formula  theory  remark  binding energy of the free neutral atom to the sheet (positive if bound) [eV]
Ga adatom on free-standing monolayer 2H-WS2  rev-vdW-DF2  depends on the cell's size; not checked against measurements  1.08
Pt atom adsorbed on the surface of a freestanding 1T-HfSe2 monolayer  r2SCAN+rVV10  not checked against measurements  4.72
adatom of H on free-standing monolayer ZrNCl (β)  HSE06  depends on the cell's size; the same atoms are lower as another defect; not checked against measurements  0.00